Calculated properties

* zirconium monogermanide (Cmcm, orthorhombic), +3% isotropic strain within the (001) plane: DFT (PBEsol) lowest zone-center optical phonon frequency (negative if imaginary) 88.46 cm⁻¹